{"formula": "CH₃CH₂C(O)CHCCHC* + O* -> CH₃CHC(O)CHCCHC* + OH* on Ru (0001)", "xc": "r2SCAN+rVV10//rev-vdW-DF2", "remark": "not checked against measurements", "reaction energy (each species adsorbed separately) [eV]": 0.48}
{"formula": "a-Al₂O₃ with a surface OH coverage of 7.2 per nm²", "case": "reaction O-H* + SiMe2(C2H4CF3)(NMe2) → O-SiMe2(C2H4CF3)* + HNMe2 (SiMe2(C2H4CF3)(NMe2) = (dimethylamino)dimethyl(3,3,3-trifluoropropyl)silane), in-plane cell area 1.11 nm²", "xc": "optB88-vdW//r2SCAN+rVV10", "remark": "not checked against measurements; one patch of a glass that a learned potential made; the gaseous product is hardly bound there; the slab has a lower form", "reaction energy (from the separated reactants to the adsorbed products) [eV]": -0.78}
{"formula": "the reaction Rh(CH3C(O)CHC(CH2)O)(cod)* → Rh(cod)* + CH3C(O)CHC(CH2)O* on Rh(111)", "case": "cod: 1,5-cyclooctadiene", "xc": "optB88-vdW//rev-vdW-DF2", "remark": "this method puts whole depositions too far uphill", "reaction energy (each species adsorbed separately) [eV]": 0.01}
{"formula": "elementary step CH₂C* + * → CHC* + H* on W(110)", "xc": "optB88-vdW//rev-vdW-DF2", "remark": "not checked against measurements", "reaction energy (each species adsorbed separately) [eV]": -1.05}
{"formula": "pristine Co(0001)", "case": "reaction Ru(EtCp)(NC4H4) → Ru(EtCp)* + NC4H4* (Ru(EtCp)(NC4H4) = (ethylcyclopentadienyl)(pyrrolyl)ruthenium), in-plane cell area 0.84 nm²", "xc": "optB88-vdW//r2SCAN+rVV10", "remark": "not checked against measurements", "reaction energy (from the separated reactants to the adsorbed products) [eV]": -2.09}
{"formula": "CH₃N(CH₃)CH₂C(CH₃)(O)O* + O* -> CH₃N(CH₂)CH₂C(CH₃)(O)O* + OH* on Cu (111)", "xc": "RPBE//rev-vdW-DF2", "remark": "not checked against measurements", "reaction energy (each species adsorbed separately) [eV]": 0.10}
{"formula": "bare Mo(110)", "case": "reaction MoO2Cl2 → MoO2Cl* + Cl* at a full inhibitor layer of benzaldehyde (bound by benzaldehyde → C7H5O* + ½ H2; 2.0 per nm²), less one molecule per cell,, 1.54 nm² cell", "xc": "optB88-vdW//r2SCAN+rVV10", "remark": "not checked against measurements", "reaction energy (from the separated reactants to the adsorbed products) [eV]": -4.46}
{"formula": "conversion of SiH₄* + F* to SiH₃* + HF* on the Si termination of C49-TiSi₂(021) (cell axes a < c < b)", "xc": "rev-vdW-DF2", "remark": "not checked against measurements", "reaction energy (each species adsorbed separately) [eV]": 0.35}
{"formula": "β-Si3N4(0001) with 6.0 NH2 and 6.0 NH per nm²", "case": "reaction N-H* + N-SiHCl2* → (N)2SiHCl* + HCl (later ligand exchange; following N-H* + SiHCl3 → N-SiHCl2* + HCl; the grafted Si is bonded to one NH of the surface), 1.50 nm² cell", "xc": "rev-vdW-DF2//r2SCAN+rVV10", "remark": "not checked against measurements", "reaction energy (to the separated products) [eV]": 1.80, "reaction energy (to the separated products, at the best site found) [eV]": 1.11, "reaction energy (to the adsorbed products, before desorption) [eV]": 0.93, "desorption energy of the gaseous product [eV]": 0.87}
{"formula": "a-SiO₂ with a surface OH coverage of 4.1 per nm²", "case": "reaction O-H* + HfCp(NMe2)3 → O-Hf(C5H5)(NMe2)2* + HNMe2 (HfCp(NMe2)3 = (cyclopentadienyl)tris(dimethylamido)hafnium) at a full inhibitor layer of 2,2,6,6-tetramethyl-3,5-heptanedione (enol) (bound by Hthd + OH* → C11H19O2* + H2O; 1.4 per nm²), less one molecule per cell,, in-plane cell area 1.45 nm²", "xc": "HSE06-D3(BJ)//r2SCAN+rVV10", "remark": "not checked against measurements; one patch of a glass that a learned potential made; the slab has a lower form", "reaction energy (from the separated reactants to the adsorbed products) [eV]": -1.80, "reaction energy (from the separated reactants to the separated products) [eV]": -1.68}
{"formula": "borosilicate glass with a 4:15 molar ratio of boron to silicon (model composition Si₃₀B₈O₇₂)", "case": "reaction B-O + H2O → B-OH + H-O of one molecule with one B-O bond, single site picked for low TS energy, d(B–O) = 1.37 Å, attacked B coordination 3 O, leaving O coordination 1 B + 1 Si, ∠B–O–Si = 124°", "xc": "r2SCAN on r2SCAN+rVV10 geometries", "remark": "the same calculation in r2SCAN+rVV10 missed its lab check on reaction energies; the glass is a bond-switching model", "reaction energy (from the free gas and the empty glass, negative if favourable) [eV]": -0.49}
{"formula": "AlCl₂I(ads) → AlClI(ads) + Cl(ads) on NiAl(110) with mixed Al/Ni termination", "xc": "optB88-vdW//rev-vdW-DF2", "remark": "this method puts whole depositions too far uphill; a pose with a barely broken bond is lower", "reaction energy (each species adsorbed separately) [eV]": 0.31}